DFT results

Zr₂IrCo₃ (R3̄m) was studied in DFT (LDA) (remark: doubtful: it includes the strain energy of another functional's geometry), where its energy of formation equals -0.53 eV per atom.
Within DFT-HSE06, VNi₂Ag (P4/mmm) is found to have an energy of formation of 0.13 eV per atom.
Within DFT-HSE06, KNaN₂Cl (C2/m) is found to have an energy of formation of -0.70 eV per atom.
Within optB88-vdW, Cu₅Sn (R32) (remark: doubtful: it includes the strain energy of another functional's geometry) is found to have an energy of formation of 0.06 eV per atom.